Simulation summary

At the ωB97M-V//ωB97X-D3(BJ) level, gaseous FeO2 (name: iron dioxide) (remark: the double hybrid and the other functionals disagree; a ground state's spin is unsure; spin-contaminated) shows an IP_vert of 10.72 eV.